Sn2NbS6 in P-3m1 by rVV10 → density of states within about 0.4 eV of the Fermi level 0.260 states/eV per atom
NbTiH4 in R-3m, neutral Ti-site vacancy, 24-atom cell by GGA-PBEsol → density of states within about 0.4 eV of the Fermi level 0.305 states/eV per atom
B2 AgSc by GGA-PBE → density of states within about 0.4 eV of the Fermi level 1.014 states/eV per atom
InSb3Te6 in Cm, neutral Te-site vacancy (site 5 of 6), 30-atom cell by PBE+D3(BJ) → density of states within about 0.4 eV of the Fermi level 0.306 states/eV per atom
ordered W0.5Mo0.5N in Pmm2, neutral N-site vacancy (next to 2 Mo and 4 W), 32-atom cell by GGA-PBEsol → density of states within about 0.4 eV of the Fermi level 0.468 states/eV per atom
α-iron by r²SCAN → density of states within about 0.4 eV of the Fermi level 0.714 states/eV per atom, spin polarisation near the Fermi level -40.17 %, largest spin moment on one atom 2.587 μB; vs expt.: ordered moment = 2.22 μB (bcc, for Fe, polarised neutron diffraction)
CoFe7 in Im-3m by GGA-PBE → density of states within about 0.4 eV of the Fermi level 0.743 states/eV per atom, spin polarisation near the Fermi level 7.76 %, largest spin moment on one atom 2.522 μB
NbZrCN in P4/mmm, neutral C-site vacancy, 32-atom cell by r2SCAN+rVV10 → density of states within about 0.4 eV of the Fermi level 0.381 states/eV per atom
Ru3AlZr2 in P-3m1 by GGA-PBE → density of states within about 0.4 eV of the Fermi level 0.373 states/eV per atom
Zr2Hf2N3 in R3m, under -0.8% of biaxial strain in the (0001) plane (on the ordered crystal's own axes) by r²SCAN (remark: doubtful) → density of states within about 0.4 eV of the Fermi level 0.416 states/eV per atom
Bi2AgIrLu2 in R3m, neutral Lu-on-Ir antisite, 24-atom cell by GGA-PBE → density of states within about 0.4 eV of the Fermi level 0.390 states/eV per atom
1T-nickel ditelluride, Pt incorporated on the Ni sublattice, 1 in 9 by GGA-PBEsol → density of states within about 0.4 eV of the Fermi level 0.511 states/eV per atom
ReWS2TeSe in Pm by PBE+D3(BJ) → density of states within about 0.4 eV of the Fermi level 0.408 states/eV per atom
Ni3Sn in Pmmn, neutral Ni vacancy (site 2 of 2), 32-atom cell by GGA-PBEsol → density of states within about 0.4 eV of the Fermi level 0.788 states/eV per atom
Al2NiRu in P4/mmm, neutral Ru-site vacancy, 32-atom cell by GGA-PBE → density of states within about 0.4 eV of the Fermi level 0.416 states/eV per atom
Hf3Zr2N5 in Immm by r²SCAN → density of states within about 0.4 eV of the Fermi level 0.296 states/eV per atom
ZnNi2Co2La in Ama2 by GGA-PBEsol → density of states within about 0.4 eV of the Fermi level 1.036 states/eV per atom, spin polarisation near the Fermi level -52.74 %, largest spin moment on one atom 1.226 μB, energy of mixing from LaNi4Zn and LaCo4Zn in the P-6m2 structure 27.88 meV/atom
Heusler Ni2MnSn in Fm-3m, Sb substituting for Sn, 25% Sb by GGA-PBEsol → density of states within about 0.4 eV of the Fermi level 0.627 states/eV per atom, spin polarisation near the Fermi level -24.84 %, net spin moment of the cell 15.68 μB, largest spin moment on one atom 3.483 μB
ZrHf5 in P-6m2, Sc incorporated on the Hf sublattice (site 2 of 3), 1 in 20 by r²SCAN → density of states within about 0.4 eV of the Fermi level 0.754 states/eV per atom
ordered Sn0.5Ge0.25Si0.25 in P3m1, Bi incorporated on the Sn sublattice (next to 4 Sn), 25% Bi by GGA-PBEsol → density of states within about 0.4 eV of the Fermi level 0.361 states/eV per atom
GeSi2C2Sn in Cm, neutral C vacancy (next to 3 Si and 1 Sn), 36-atom cell by LAK → density of states within about 0.4 eV of the Fermi level 0.134 states/eV per atom
Al4CuIr in I422 by PBE+SOC → density of states within about 0.4 eV of the Fermi level 0.420 states/eV per atom
MoSi in P213, Ga incorporated on the Si sublattice, 25% Ga by DFT-LDA (remark: doubtful: the average over energy may be far from the value at the Fermi level itself, and can even change the other way) → density of states within about 0.4 eV of the Fermi level 0.587 states/eV per atom
MoTiWS6 in P3m1, neutral Mo-on-Ti antisite, 36-atom cell by GFN1-xTB (tight binding) (remark: doubtful: the average over energy may be far from the value at the Fermi level itself, and can even change the other way) → density of states within about 0.4 eV of the Fermi level 0.343 states/eV per atom